| formula | space group | system | method | remark | result |
|---|---|---|---|---|---|
| amorphous ZrO2 | - | one He atom, at one cell's lowest site, centred 2.38 Å from the nearest atom of the undisturbed glass, closest contact He to O 2.41 Å, at rest | r2SCAN+rVV10 | a learned potential made the glass | largest harmonic wavenumber of the guest species with the host immobilized 380 cm⁻¹; harmonic vibrational frequency of the guest's 2nd highest mode with the glass atoms frozen 290 cm⁻¹; guest harm. vib. freq. (3rd highest, glass fixed) 150 cm⁻¹ |
| clean molybdenum (110) surface | - | reaction [C4H9S]* + Mo(PhEt)2 → [C4H9S]Mo(PhEt)* + PhEt (Mo(PhEt)2 = bis(ethylbenzene)molybdenum) at a full inhibitor layer of butanethiol (bound by BuSH → C4H9S* + ½ H2; 5.9 per nm²), less one molecule per cell,, 10 Pa gas pressure, 1.54 nm² cell | transition-state theory on rev-vdW-DF2//r2SCAN+rVV10 | not checked against measurements; from a constrained structure, not a true saddle; its electronic state is in doubt; with estimated vibrations | lg(k/s⁻¹) for the reaction starting from the adsorbed state, 250 °C -39.6 |
| isolated Rh adatom on Rh(111) with 0.25 ML of Si substituted into the surface layer | - | - | DFT (PBEsol) | not checked against measurements; the added element's arrangement is assumed | adatom migration barrier for hopping in the most favourable direction 1.141 eV; surface exchange barrier 1.129 eV |
| gas-phase dissociative ionization e⁻ + SnMeCl3 → SnMeCl2⁺ + Cl + 2 e⁻ | - | - | CCSD(T)//ωB97X-D3(BJ) | not checked against measurements | 0 K thermochemical threshold energy 11.59 eV |
| indium gallium oxide (amorphous, 1 In per 1 Ga) | - | O atom (neighbours Ga at 1.89 Å (which has 4 O), Ga at 1.91 Å (3 O), Ga at 2.02 Å (5 O); 3.48 Å from the defect) at an O vacancy (charge +1; the missing O was bonded to 3 Ga; nearest metals Ga at 2.0 Å, Ga at 2.0 Å, Ga at 2.4 Å, In at 3.4 Å and Ga at 3.7 Å) | DFT (r2SCAN) | not checked against measurements; a learned potential made the glass; it may ionize in a larger cell; this form is never the stable one in HSE06 | ¹⁷O Fermi contact term -49.1 MHz; smallest-magnitude principal value of the ¹⁷O hyperfine tensor -41.0 MHz; ¹⁷O HFC tensor principal value of intermediate magnitude -41.3 MHz; principal value of A(¹⁷O) with the largest magnitude -65.0 MHz |
| bare RuAl(110) | - | Cl atom (in Cl3MoO; bonded to Mo, and to Al and Ru of the surface) of reacted MoOCl4 (split into Cl3MoO (on Al and Ru) and Cl (on Al and Ru)), coverage 1.00 per nm² | r2SCAN ΔSCF on r2SCAN+rVV10 geometries | its lab check passed, but had no case like this; other products may be lower | Cl 2p3/2 core-level binding energy relative to EF (calibrated against one experimental peak) 198.53 eV |
| H at the Σ9 (114)[1-10] symmetric tilt grain boundary in fcc Ir | - | one solute atom per 1.25 nm² | DFT (r2SCAN) | not checked against measurements; the parted cell's thin grains changed as it relaxed | segregation energy of the interstitial solute to the free surface, referenced to an interstitial site in bulk Ir, most favourable site on either fracture surface (negative favours segregation) -1.76 eV |
| InGaZnO4 with an amorphous structure | - | O atom (bonded to 3 Ga; 3.56 Å from the defect) at interstitial H (charge -1; as H on metal; nearest metals Zn at 1.6 Å, Zn at 1.7 Å, Ga at 2.5 Å, Ga at 2.8 Å and In at 3.5 Å) | HSE06 on r2SCAN geometries | such values missed their lab check; a learned potential made the glass; usually not the lowest form at this charge; includes a lasting rearrangement of the glass | ¹⁷O C_Q 5.92 MHz |
| H-covered Si(001)-2×1, strained by −3.0% in its plane | - | reaction BH3(g) + H* → BH2* + H2(g) (exchange with a surface group; the two bonds swap partners) at a surface Si atom, 2.22 nm² cell | r2SCAN+rVV10 | not checked against measurements; other bonds change too | E(separated products) − E(separated reactants) -0.14 eV |
| the reaction SiBr2Cl* → SiBrCl* + Br* on Si-terminated hexagonal MoSi2(10-11) | - | - | RPBE//rev-vdW-DF2 | the surface itself rearranges | Ea from the adsorbed reactant 0.11 eV |
| Ni2Al3 | P-3m1 | off-center F on Ni's site | LAK + defect scattering theory | not checked against measurements | isotropic average of the dilute-limit defect resistivity per at.% 23.7 μΩ cm per at.% |
| zinc-blende GaAs | F-43m | Si on As's site next to a vacancy of Ga, charge -2 | DFT (r2SCAN) | such values missed their lab check, which had only other elements; one k-point can split like atoms by about 0.3 eV | initial-state Ga 2p core-level shift (CLS) in binding energy vs. pristine bulk, mean over 3 atoms 3.0 Å from the defect centre -0.67 eV; initial-state Ga 2p core-level shift (CLS) in binding energy vs. pristine bulk, mean over 3 atoms 4.1 Å from the defect centre -0.63 eV; initial-state Ga 2p core-level shift (CLS) in binding energy vs. pristine bulk, mean over 2 atoms 4.2 Å from the defect centre -0.64 eV; initial-state Ga 2p core-level shift (CLS) in binding energy vs. pristine bulk, mean over 3 atoms 4.9 Å from the defect centre -0.46 eV |
| Ru(0001), with a full layer of H in fcc hollows | - | C atom (in C11H24HfN3, which has no bond to the surface; bonded to 3 H and N; 3.9 Å above the adsorbate-free surface's top heavy atom) of reacted HfCp(NMe2)3 (turned into C11H24HfN3 (with H from the slab, with no bond to the surface)), coverage 0.99 per nm² | PBEsol ΔSCF on r2SCAN+rVV10 geometries | not checked against measurements; other products may be lower; the hole is probably overscreened in this small cell; a charge-transfer final state, so the main line may lie higher | chemical shift ΔEb of the C 1s core level, vacuum-referenced by adding the adsorbate-free surface's work function, relative to C bound to 3 H and N in an isolated HfCp(NMe2)3 molecule 0.59 eV |
| 4H-SiC | - | Sc_Si defect, 4H, Si(k) site, q = -1 | DFT (r2SCAN) | - | off-centre shift of scandium relative to the lattice site 0.07 angstrom |
| zinc-blende AlP | F-43m | interstitial As | DD-RSH-CAM | a lower state may be missing; the guest may have taken a host atom's site; this method missed its lab check | maximum stable charge state 3 e |
| substitution of NO3⁻ for H2O in aqueous [Ga(H2O)6]³⁺ to form [Ga(NO3)(H2O)5]²⁺ | - | ligand, in any protonation state: nitrate | ωB97M-V/SMD//B3LYP-D4 with no outer waters | this method missed its lab check; the method's mean absolute error on like measurements is 8.1 log units | binding constant expressed as log10 K at 25 °C 2.7; standard reaction Gibbs energy at 25 °C -15.5 kJ mol⁻¹ |
| free pair of neutral rubidium and molybdenum atoms | - | lowest unrestricted SCF solution located | scalar-relativistic r2SCAN | the basis may hold a barely bound electron too tightly | mean-square total spin ⟨S²⟩ at a distance of 0.35 Å 0.75 |
| reconstructed clean β-Ga2O3(010) surface after adsorption of 0.7 HCl molecules per nm² | - | reaction HCl(g) → HCl(surface, split or whole), 1.37 nm^2 surface supercell | r2SCAN+rVV10 | not checked against measurements; a rebuilt layer, which a real surface needn't reach | mean differential reaction energy over the range from zero to this coverage -2.42 eV |
| titanium silicate model compound Si(OH)3-OTi(OH)3 undergoing Si–O cleavage by HF in aqueous medium | - | 1 M etchant, 3 more waters treated explicitly, associative channel | B3LYP-D4/C-PCM | this method missed its lab check; the metal has fewer neighbors than in many solids, so may react far more easily than its film; the metal may hold too few waters; forms with a further bridge, which can be much lower, were left out | ΔG(lower → upper point) at T = 25 °C using the barrier-determining pair from ωB97M-V 41.3 kJ mol⁻¹ |
| a-In–Ga–Zn–O with cation ratio In:Ga:Zn = 2:2:1 | - | O atom (bonded to 2 In, 1 Ga and 1 Zn at 1.96 to 2.19 Å), melt-quench model no. 5, without defects | DFT (r2SCAN) | such values missed their lab check; a learned potential made the glass | ¹⁷O C_Q 4.61 MHz; η (EFG) 0.75 |
| gaseous TaCl3Br | - | name: bromotrichlorotantalum | r2SCAN-D4//ωB97X-D3(BJ) | not checked against measurements | vertical ionisation energy (VIE) 7.35 eV; adiabatic ionisation energy 6.95 eV; VEA 1.55 eV |
| K atom inserted into amorphous TiO2 | - | q = +1 e, averaged over the simulation cells | DD-PBE0 on r2SCAN geometries | not checked against measurements; a learned potential made the glass; a lower path may be missing | energy barrier to migrate 10 Å from the most stable site 3.33 eV |
| CuAl2 | I4/mcm, No. 140 | free-standing 1.7 nm thick (100) film, 17 atomic planes thick, aluminum outermost on each side, initially 1.09 Å from the aluminum plane beneath, conduction along [010] at 300 K | PBEsol on rescaled r2SCAN geometries | not checked against measurements | ballistic-limit G/W (chemical potential shift Δμ = -0.2 eV) 17.2 G₀/nm; ballistic-limit G/W (chemical potential shift Δμ = -0.1 eV) 17.1 G₀/nm; ballistic-limit G/W (chemical potential shift Δμ = +0.1 eV) 18.5 G₀/nm; ballistic-limit G/W (chemical potential shift Δμ = +0.2 eV) 18.8 G₀/nm |
| GeCl4 + SiH3N(CH3)2 → GeCl3N(CH3)2 + SiH3Cl (gas-phase ligand exchange) | - | - | PW6B95-D3(BJ)//ωB97X-D3(BJ) | not checked against measurements | ΔH_rxn at 298 K -9.4 kJ mol⁻¹ |
| amorphous In-Ga-Zn oxide (In:Ga:Zn = 1:4:1) | - | Ga atom (bonded to 5 O; 3.97 Å from the defect) at an O vacancy holding two H (charge 0; as two H on metals; the missing O was bonded to 1 In and 2 Ga; nearest metals Ga at 2.1 Å, Ga at 2.4 Å, In at 2.5 Å, Ga at 2.9 Å and Ga at 3.3 Å) | HSE06 on r2SCAN geometries | such values missed their lab check; a learned potential made the glass | ⁷¹Ga C_Q -10.8 MHz |
| free-standing (001) slab of polar orthorhombic (Pca21) Hf0.5Zr0.5O2 with 8 cation layers | - | polarization along the c axis, alternating Hf/Zr layers, per 26 Å² surface cell: 2 adsorbed H2O per side, 1 H⁺ moved from the positive to the negative side | r2SCAN+rVV10 | the same calculation in HSE06 missed its lab check; sensitive to the arrangement of H; the k-mesh can miss a band edge | ionization energy from the bulk VBM at the positive polar surface 6.10 eV; bulk-based ionization potential (IP) of the negative polar face 5.39 eV |
| ScSi | Cmcm, No. 63 | V_Si defect | DFT (r2SCAN) | not checked against measurements | saddle-point volume minus initial-state volume for a jump along c -1.3 Å^3; Vineyard attempt frequency along c 21 THz; magnitude of the imaginary frequency at the saddle point along c 3.9 THz |
| third transition state in the aqueous cleavage of the Si-Si bond of Si(OH)3-SiH3 (a cluster model of silicon) by NH3 | - | 3 further explicit waters, etchant at 1 mol/L, associative path; at this point: H transfer | B3LYP-D4/C-PCM | - | distance between the central Si and the leaving Si 4.188 angstrom; modulus of the imaginary frequency ωi 927 cm⁻¹ |
| amorphous In-Ga-Zn oxide (In:Ga:Zn = 5:1:3) | - | In atom (bonded to 6 O at 2.11 to 2.35 Å) (the 2nd highest in coupling of 3 such), defect-free, quenched sample 1 | r2SCAN with semicore states | such values missed their lab check, which had only other elements; a learned potential made the glass | indium-115 quadrupolar coupling C_Q 143 MHz |
| Sc3MgRu2 | P4/mmm, No. 123 | (100) surface orientation, [010] transport direction, no grain boundaries, purely diffuse surface scattering | r2SCAN + a Boltzmann size-effect model | not checked against measurements; its bulk resistivity comes from a calculation that missed its lab check | 295 K resistivity of a 5 nm-thick film 20.6 uOhm cm; 295 K resistivity of a 10 nm-thick film 16.9 uOhm cm; 295 K resistivity of a 20 nm-thick film 14.8 uOhm cm |
| free pair of neutral scandium and lutetium atoms | - | Lu → Sc (at rest), vs. E_lab, classical scattering on the repulsive part of V(r), lowest state found | scalar-relativistic r2SCAN | not checked against measurements | cross-section for nuclear stopping at an energy of 489 eV 651 eV Å²; cross-section for nuclear stopping at an energy of 1468 eV 1230 eV Å²; cross-section for nuclear stopping at an energy of 4892 eV 2270 eV Å²; cross-section for nuclear stopping at an energy of 14676 eV 3600 eV Å² |
| TiN(001)/monoclinic HfO2(010)/TiN(001) capacitor | - | Ti atom (bonded to 5 N at 2.05 to 2.16 Å; 2.1 Å from the defect's centre; in the electrode's outer plane) at an O vacancy (2.0 Å into the monoclinic HfO2(010) from the electrode's outer plane) in a stack | DFT (r2SCAN) | one small model of the interface; the stack has a lower, rebuilt form | Bader charge on Ti in the ground state 1.69 e |